Simulation summary

HSE06 on r2SCAN geometries predicts that an O atom (bonded to 2 In and 1 Ga; to 3 In and 1 Ga without the defect; 3.10 Å from the defect) at interstitial H (charge -1; as H on metal; nearest metals In at 1.8 Å, In at 2.1 Å, In at 2.8 Å, Ga at 3.1 Å and In at 3.2 Å) in amorphous In-Ga-Zn-O (In:Ga:Zn = 2:1:1) (remark: such values missed their lab check; a learned potential made the glass; usually not the lowest form at this charge) has a ¹⁷O C_Q of -4.42 MHz.